Simulation summary

When LaVN2F2(110) (Imma) (thickness t = 5.3 Å) is calculated with PET-MAD-S 1.6 (machine-learned potential), the surface energy is 0.68 J/m².